r2SCAN run on CoPt2Sn3Te3 (Pca21), (001) surface, slab: large finished: E_ads(F) from r2SCAN = -0.42 eV